Computed values

TiSi₂O₆ glass, reaction Ti-O + H2O → Ti-OH + H-O of one molecule with one Ti-O bond, one site selected for a low-lying transition state and product, d(Ti–O) = 2.18 Å, ∠Ti–O–Ti = 92° and 98° involving this bond, attacked Ti with 6 O neighbors, leaving O with 3 Ti by r2SCAN on r2SCAN+rVV10 geometries (remark: barely checked against measurements; a learned potential made the glass; other bonds change too; probably about 0.2 eV too low, to judge by coupled cluster on molecules; the search is unsure in glasses with a metal) -> relative TS energy ΔETS (w.r.t. the gas-phase reactant and guest-free glass) -0.37 eV, ΔE‡ relative to the molecule's lowest minimum beside the bond 0.51 eV
bare TiN(100), reaction MoF6 → MoF6* (between the inhibitors) at a full inhibitor layer of bis(dimethylamino)dimethylsilane (bound by SiMe2(NMe2)2 → SiC4H12N* + C2H6N*; 1.1 per nm²), less one molecule per cell,, 1.78 nm² cell by optB88-vdW//r2SCAN+rVV10 (remark: not checked against measurements; a lower path may exist; the top may be a constrained point on the way into the layer) -> ETS relative to the separated reactants -1.66 eV, activation barrier relative to the adsorbed state 3.24 eV
amorphous HfO₂ with 6.7×10¹⁴ OH/cm², reaction O-H* + HfCp(NMe2)3 → O-Hf(C5H5)(NMe2)2* + HNMe2 (HfCp(NMe2)3 = (cyclopentadienyl)tris(dimethylamido)hafnium) at a full inhibitor layer of trimethoxy(propyl)silane (bound by Si(nPr)(OMe)3 + H* → SiC5H13O2* + CH4O; 2.5 per nm²), supercell area of 1.19 nm² by rev-vdW-DF2//r2SCAN+rVV10 (remark: not checked against measurements; from a constrained structure, not a true saddle; one patch of a glass that a learned potential made) -> ETS relative to the separated reactants 3.71 eV, activation barrier relative to the adsorbed state 4.32 eV, ΔE‡ shift of the TS level by the inhibitor (inhibited − uninhibited, best site on each) 5.11 eV
clean (110) facet of W, reaction MoO2Cl2 → MoOCl2* + O* at a full inhibitor layer of pyridine (bound by pyridine → C5H4N* + ½ H2; 4.7 per nm²), less one molecule per cell,, supercell area of 1.48 nm² by rev-vdW-DF2//r2SCAN+rVV10 (remark: not checked against measurements; its electronic state is in doubt; the inhibitors move aside, over an unknown barrier; the top may be a constrained point on the way into the layer) -> ETS relative to the separated reactants -1.05 eV, ΔE‡ shift of the TS level by the inhibitor (inhibited − uninhibited, best site on each) 3.32 eV
a-Si₃N₄ with an areal density of 4.3 per nm² for NH₂ and 4.3 per nm² for NH, reaction [C11H19O2]* + MoO2Cl2 → Cl* + [C11H19O2]MoO2Cl at a full inhibitor layer of 2,2,6,6-tetramethyl-3,5-heptanedione (enol) (bound by Hthd + NH2* → C11H19O2* + NH3; 1.7 per nm²), supercell area of 1.16 nm² by r2SCAN+rVV10 (remark: not checked against measurements; from a constrained structure, not a true saddle; its edge-sharing tetrahedra may be unusually reactive; one patch of a glass that a learned potential made; the slab has a lower form) -> ETS relative to the separated reactants 2.86 eV, activation barrier relative to the adsorbed state 3.27 eV
clean (111) facet of Cu, reaction Hf(OiPr)4 → C12H27HfO4* + H* (by C-H scission; Hf(OiPr)4 = tetraisopropoxohafnium) at a full inhibitor layer of acetylacetone (enol) (bound by Hacac → C5H7O2* + ½ H2; 2.7 per nm²), supercell area of 1.48 nm² by optB88-vdW//r2SCAN+rVV10 (remark: not checked against measurements; an unconfirmed saddle; the inhibitors move aside, over an unknown barrier) -> ETS relative to the separated reactants -0.23 eV, activation barrier relative to the adsorbed state 1.02 eV, ΔE‡ shift of the TS level by the inhibitor (inhibited − uninhibited, best site on each) 0.46 eV
disordered RuO₂ layer on Ru(0001), with 3.8 OH per nm² (a model of ruthenium's native oxide), reaction MoCl5 → MoCl4* + Cl* at a full inhibitor layer of (dimethylamino)trimethylsilane (bound by SiMe3(NMe2) + H* → SiC3H9* + C2H7N; 2.5 per nm²), supercell area of 1.57 nm² by r2SCAN+rVV10 (remark: not checked against measurements; one patch of a glass that a learned potential made; the top may be a constrained point on the way into the layer) -> ETS relative to the separated reactants 0.04 eV, activation barrier relative to the adsorbed state 0.76 eV, ΔE‡ shift of the TS level by the inhibitor (inhibited − uninhibited, best site on each) 2.29 eV
clean (110) facet of Mo, reaction Mo(NtBu)2(NMe2)2 → Mo(NtBu)2(NMe2)* + NMe2* (Mo(NtBu)2(NMe2)2 = bis(tert-butylimido)bis(dimethylamido)molybdenum) at a full inhibitor layer of bis(dimethylamino)dimethylsilane (bound by SiMe2(NMe2)2 → SiC6H17N2* + ½ H2; 2.0 per nm²), supercell area of 1.54 nm² by r2SCAN+rVV10 (remark: not checked against measurements; a higher saddle may lie on the way; an unconfirmed saddle; the inhibitors move aside, over an unknown barrier) -> ETS relative to the separated reactants 2.71 eV, activation barrier relative to the adsorbed state 3.48 eV, ΔE‡ shift of the TS level by the inhibitor (inhibited − uninhibited, best site on each) 7.37 eV
amorphous Al₂O₃ with 7.2×10¹⁴ OH/cm², reaction [C6H13S]* + MoCl5 → Cl* + [C6H13S]MoCl4 at a full inhibitor layer of hexanethiol (bound by HexSH + OH* → C6H13S* + H2O; 4.5 per nm²), supercell area of 1.11 nm² by r2SCAN+rVV10 (remark: not checked against measurements; from a constrained structure, not a true saddle; one patch of a glass that a learned potential made; the slab has a lower form; the top may be a constrained point on the way into the layer) -> ETS relative to the separated reactants 0.16 eV
amorphous SiO₂ with 4.1×10¹⁴ OH/cm², reaction O-H* + Ru(tmm)(CO)3 → O-Ru(CO)3(tmm·H)* (Ru(tmm)(CO)3 = tricarbonyl(trimethylenemethane)ruthenium) at a full inhibitor layer of 2,2,6,6-tetramethyl-3,5-heptanedione (enol) (bound by Hthd + OH* → C11H19O2* + H2O; 1.4 per nm²), less one molecule per cell,, supercell area of 1.45 nm² by ωB97M-V//r2SCAN+rVV10 (remark: not checked against measurements; one patch of a glass that a learned potential made; the slab has a lower form) -> ETS relative to the separated reactants 0.27 eV, activation barrier relative to the adsorbed state 1.15 eV, ΔE‡ shift of the TS level by the inhibitor (inhibited − uninhibited, best site on each) 0.13 eV, E(adsorbed products) − E(separated reactants) -1.01 eV
hydroxylated (1̄11) surface of monoclinic ZrO₂, with 4.5 bridging OH groups per nm², reaction [C6H6N]* + Ru(tmm)(CO)3 → [C6H6N]Ru(tmm)(CO)2* + CO (Ru(tmm)(CO)3 = tricarbonyl(trimethylenemethane)ruthenium) at a full inhibitor layer of aniline (bound by aniline + OH* → C6H6N* + H2O; 2.3 per nm²), supercell area of 1.33 nm² by ωB97M-V//r2SCAN+rVV10 (remark: not checked against measurements; an unconfirmed saddle) -> ETS relative to the separated reactants 0.93 eV, activation barrier relative to the adsorbed state 1.86 eV
hydrogenated amorphous silicon carbide (SiC:H) with 42% H (modelled as Si40C44H60), reaction Si-CH3 + H2 → Si-H + CH4 of one molecule with one Si-CH3 bond, mean over 3 typical bonds by r2SCAN on r2SCAN+rVV10 geometries (remark: barely checked against measurements; the glass is a bond-switching model; probably about 0.2 eV too low, to judge by coupled cluster on molecules) -> relative TS energy ΔETS (w.r.t. the gas-phase reactant and guest-free glass) 3.03 eV, ΔE‡ relative to the molecule's lowest minimum beside the bond 2.84 eV
clean (0001) facet of Co, reaction Ru(tmm)(CO)3 → C7H5O3Ru* + H* (by C-H scission; Ru(tmm)(CO)3 = tricarbonyl(trimethylenemethane)ruthenium) at a full inhibitor layer of (dimethylamino)trimethylsilane (bound by SiMe3(NMe2) → SiC5H14N* + ½ H2; 2.0 per nm²), less one molecule per cell,, supercell area of 1.47 nm² by optB88-vdW//r2SCAN+rVV10 (remark: not checked against measurements; an unconfirmed saddle) -> ETS relative to the separated reactants -2.17 eV, activation barrier relative to the adsorbed state 0.66 eV, ΔE‡ shift of the TS level by the inhibitor (inhibited − uninhibited, best site on each) -0.20 eV
clean GaN(101̄0) surface with one substitutional aluminum atom at the nearest like top-layer site not directly bonded to the reacting site, reaction NH3(g) → NH2* + H* (dissociative adsorption; NH2 goes to the Ga atom and H to the N atom) at two bonded surface atoms (bare Ga and bare N), surface supercell of 1.32 nm² by HSE06-D3(BJ)//r2SCAN+rVV10 (remark: r2SCAN+rVV10 missed its lab check on barriers; a higher saddle may lie on the way) -> ETS relative to separated reactants -0.80 eV, ΔE‡_rev 1.35 eV
amorphous WO3 with 4.1 OH per nm² (a model of tungsten's native oxide), reaction C4H9S* + H2 → BuSH + H* at a full inhibitor layer of butanethiol (bound by BuSH + OH* → C4H9S* + H2O; 4.1 per nm²), 1.46 nm² cell by rev-vdW-DF2//r2SCAN+rVV10 (remark: r2SCAN+rVV10 missed its lab check on layers' densities and losses; one patch of a glass that a learned potential made) -> ETS relative to the separated reactants 1.41 eV, largest barrier from a minimum on the path itself 1.39 eV, E(adsorbed products) − E(separated reactants) 0.79 eV, ΔEr for non-interacting reactants going to non-interacting products 1.28 eV, desorption energy E_des of the gas-phase product 0.49 eV
clean (0001) facet of Ru, reaction HfCl4 → HfCl3* + Cl* at a full inhibitor layer of bis(dimethylamino)dimethylsilane (bound by SiMe2(NMe2)2 → SiC6H17N2* + ½ H2; 1.9 per nm²), supercell area of 1.57 nm² by optB88-vdW//r2SCAN+rVV10 (remark: not checked against measurements; an unconfirmed saddle; the inhibitors move aside, over an unknown barrier) -> ETS relative to the separated reactants -0.40 eV, activation barrier relative to the adsorbed state 0.46 eV, ΔE‡ shift of the TS level by the inhibitor (inhibited − uninhibited, best site on each) 1.85 eV
porous OSG (SiCOH) network of composition Si₂₇C₁₈O₄₅H₅₄ with three Si atoms for every two methyl groups, reaction Si-CH3 + H2 → Si-H + CH4 of one molecule with one Si-CH3 bond, at one 1.84 Å Si–C linkage selected for a low-energy saddle point, target Si bonded to 3 O and 1 C, leaving C to 3 H and 1 Si, with Si–C–X angles of 110°, 111° and 111° by PBE0-D3(BJ) on r2SCAN+rVV10 geometries (remark: barely checked against measurements; the glass is a bond-switching model; other bonds change too; probably about 0.2 eV too low, to judge by coupled cluster on molecules) -> relative TS energy ΔETS (w.r.t. the gas-phase reactant and guest-free glass) 2.93 eV, ΔE‡ relative to the molecule's lowest minimum beside the bond 3.01 eV
AlN(0001) slab in which three of every four top aluminum atoms carry NH₂ and the fourth carries NH₃, reaction N-H* + MoO2Br2 → N-MoOBr2(OH)*, supercell area of 1.00 nm² by optB88-vdW//r2SCAN+rVV10 (remark: r2SCAN+rVV10 missed its lab check on barriers; a lower path may exist; a proton moves first, over the path's highest saddle; other bonds change too; the polar slab has an unscreened field) -> transition-state energy (relative to the separated reactants, after a proton's move) -0.52 eV
amorphous TiO₂ with 4.1×10¹⁴ OH/cm², reaction [C6H6N]* + MoCl5 → Cl* + [C6H6N]MoCl4 at a full inhibitor layer of aniline (bound by aniline + OH* → C6H6N* + H2O; 2.7 per nm²), supercell area of 1.46 nm² by r2SCAN+rVV10 (remark: not checked against measurements; from a constrained structure, not a true saddle; one patch of a glass that a learned potential made; the products lie above the transition state) -> ETS relative to the separated reactants -1.33 eV
BPSG with an atomic ratio B:P:Si = 3:2:14 (modeled as Si₂₈B₆P₄O₇₅), reaction P-O + NH3 → P-NH2 + H-O of one molecule with one P-O bond, at one 1.56 Å bond in a linkage with P–O–B angle 110°, chosen for a low saddle-point energy, nearest neighbours 4 O for the attacked P and 1 B plus 1 P for the leaving O by r2SCAN+rVV10 (remark: barely checked against measurements; the glass is a bond-switching model; other bonds change too; probably about 0.2 eV too low, to judge by coupled cluster on molecules; the highest of 2 saddles; includes a lasting rearrangement of the glass) -> relative TS energy ΔETS (w.r.t. the gas-phase reactant and guest-free glass) 0.97 eV
phosphosilicate glass (P/Si molar ratio 0.125, simulated as Si₃₂P₄O₇₄), reaction P=O + HF → P(F)-OH of one molecule with one P=O bond, attack on P at one representative 1.45 Å double bond whose O is attached to 1 P, with P–O distances of 1.45, 1.57, 1.57 and 1.58 Å around the attacked atom by r2SCAN+rVV10 (remark: barely checked against measurements; the glass is a bond-switching model; probably about 0.2 eV too low, to judge by coupled cluster on molecules) -> relative TS energy ΔETS (w.r.t. the gas-phase reactant and guest-free glass) 0.48 eV, ΔE‡ relative to the molecule's lowest minimum beside the bond 1.28 eV
2×1 reconstruction of the clean Si(001) surface, reaction PH3(g) → PH2* + H* (dissociative adsorption; PH2 goes to the Si atom and H to the C atom) at the two atoms of one dimer (bare Si and bare C), surface supercell of 2.36 nm² by HSE06-D3(BJ)//r2SCAN+rVV10 (remark: r2SCAN+rVV10 missed its lab check on barriers) -> ETS relative to separated reactants -0.40 eV, ΔE‡_rev 2.23 eV